Computed values

With r²SCAN, we obtain for BaHfIrAl (space group F-43m) a median optical transition energy E_med of 1.892 eV.

Calculations on tetragonal Cs2HgTe2 (space group I4/mmm, no. 139) with DFT-LDA yield a median optical transition energy E_med of 4.177 eV and a hole eff. mass (directional harmonic avg.) of 0.699 m₀.